Simulation summary

Q: What does HSE06-D3(BJ)//r2SCAN+rVV10 give for MoO2Cl2 adsorbed on a full inhibitor layer of butyltrihydroxysilane (bound by Si(nBu)(OH)3 + H* → SiC4H11O2* + H2O; 2.8 per nm²), less one molecule per cell, on amorphous SiO2 with 4.1×10¹⁴ OH/cm² (cell footprint 1.45 nm²) (remark: not checked against measurements; one patch of a glass that a learned potential made; the slab has a lower form)?
A: The ΔE_ads for the molecularly adsorbed state (negative = stable) is -1.03 eV.